First-principles data

| compound | symmetry | theory | electron band mass [m_e] |
|---|---|---|---|
| rhombohedral NaLaTi2O6 (sodium lanthanum titanate) | No. 146 | r²SCAN | 1.20 |
| rhombohedral AgTlB2Br8 | No. 148 | r2SCAN+rVV10 | 0.70 |
| tetragonal TeO2F2 | No. 123 | r2SCAN+rVV10 | 0.52 |
| CdP4O11 | P-1 | r²SCAN | 0.56 |
| triclinic MoAc2SbO8 | No. 2 | r2SCAN+U | 6.70 |
| triclinic AgCaF6 | No. 2 | r²SCAN | 8.20 |
| BaGd2O4 | Fd-3m | r²SCAN | 0.49 |
| orthorhombic ThCuFrS3 | No. 63 | r2SCAN+rVV10 | 1.00 |
| monoclinic FeSbO2F2 | No. 15 | r2SCAN+U | 6.70 |
| orthorhombic LiK3As2O7 | No. 20 | r²SCAN | 0.55 |
| triclinic ZrFeF6 | No. 2 | r2SCAN+U | 9.80 |
| monoclinic NiCrO4·H2O | No. 15 | r2SCAN+U | 3.90 |
| cubic HfMnSr2O6 | No. 225 | r2SCAN+U | 0.67 |
| tetragonal KRbCl2F2 | No. 107 | r²SCAN | 2.30 |
| monoclinic C2H8Cl5Hg2N | No. 14 | r2SCAN+rVV10 | 0.77 |
| monoclinic Ag2NaSeCl8 | No. 10 | r2SCAN+rVV10 | 7.00 |